At the r2SCAN+rVV10 level, Na3Y4Ir2I6 (Pm) shows a density of 5.68 g/cm³, an energy above competing phases of 71 meV/atom, a cohesive energy of 4.22 eV/atom and a states at Fermi level of 0.35 per eV per atom.